First-principles data

Task: estimate the PBEsol with the coupling to phonons result for CdLuPd2Sb2 in P-4m2, No. 115.
Answer: electronic heat capacity coefficient γel 5.88 mJ/(mol K²)

Task: estimate the PBEsol with the coupling to phonons result for HfSnTh in P4/nmm, No. 129.
Answer: electronic heat capacity coefficient γel 7.26 mJ/(mol K²)